DFT results

r²SCAN+rVV10 predicts that a C atom (bonded to 2 H and 2 C; one of 2 alike) of intact adsorbed trimethyl(pyrrolidino)silane on bare Ru(0001) surface (areal coverage of 0.99 per square nanometer) has a d(C–H) of 1.09 Å, a d_C-C of 1.52 Å and a vertical position with respect to the top non-H surface atom prior to adsorption of 3.7 Å.
r²SCAN+rVV10 gives a C atom (in C8H20HfO4; bonded to 2 H, O and C; C-O 1.41 Å, C-C 1.52 Å; one of 3 alike) of reacted Hf(OEt)4 (split into C6H15HfO3 (on O) and C2H5O (on Si)) on a-SiO2 functionalized with OH at 4.1 groups/nm² (areal coverage of 0.34 per square nanometer) (remark: one small patch, and a learned potential made the glass; the surface is metastable, as it has a lower form; other products may be lower) a d(C–H) of 1.10 Å and a vertical position with respect to the top non-H surface atom prior to adsorption of 1.0 Å.
r²SCAN+rVV10 gives a C atom (in C11H21O2; bonded to 3 H and C; one of 6 alike) of reacted 2,2,6,6-tetramethyl-3,5-heptanedione (enol) (turned into C11H21O2 (with H from the slab, on Si)) on H-covered Si(100)-p(2×1) with all dimers doubly occupied (one H per dimer Si) (areal coverage of 0.42 per square nanometer) (remark: other products may be lower) a d(C–H) of 1.09 Å, a d_C-C of 1.54 Å and a vertical position with respect to the top non-H surface atom prior to adsorption of 5.8 Å.
r²SCAN+rVV10 predicts that a C atom (bonded to 3 H and In; C-In 2.18 Å; one of 2 alike) of intact adsorbed InMe3 on (110) surface of molybdenum with a 2×1 superstructure of oxygen in threefold hollows at half-monolayer coverage (areal coverage of 0.89 per square nanometer) (remark: at best metastable, as a reacted form is lower) has a d(C–H) of 1.09 Å and a vertical position with respect to the top non-H surface atom prior to adsorption of 2.4 Å.